Simulation summary

Compound & Symmetry & System & Theory & Quadrupole coupling eQVzz/h of ⁶⁹Ga [MHz] & Net spin on the atom (in its Voronoi cell) [electrons] \\
\hline
wurtzite GaN & P6$_3$mc, No. 186 & P$_{\mathrm{N}}$–Li$_{\mathrm{Ga}}$ pair, charge -1, spin 1/2, about C3v symmetry, nucleus: Ga with 4 N at 1.94 to 1.95 Å, 4.72 Å from the atom with the most spin, mean of 6 alike & r2SCAN on HSE06 geometries & 1.89 & 0.001 \\